formula  system  functional  remark  result
Si(111) with a full layer of H, one on each top Si atom  etch step (*Si)2SiBr2 + Br(g) → (*Si)SiBr3 + *Si• (Br• breaking the Si-Si back bond; once the site has reacted with 1 HBr), 1.15 nm² cell  r2SCAN+rVV10  not checked against measurements; without the halogen atom's spin-orbit coupling  reactant adsorption energy before reaction (negative means binding) -0.47 eV
(0001) face of alpha-quartz SiO$_2$ bearing 9.7 fluorine atoms per square nanometer  etch step (*O)2SiF2 + HCl(g) → (*O)SiClF2 + *OH (HCl breaking the Si-O back bond), 1.44 nm² cell  r2SCAN+rVV10  not checked against measurements  E$_{ads}$ of the reactant (negative if bound) -0.22 eV; reaction energy ΔE$_r$ (product relative to isolated reactants) 0.55 eV; energy change on forming the product from the separated reactants at the most favourable site identified 0.12 eV